Simulation summary

Task: estimate the r2SCAN+D3 result for Cd4GaSbTe4 (space group No. 160).
Answer: formation energy per atom -0.43 eV/atom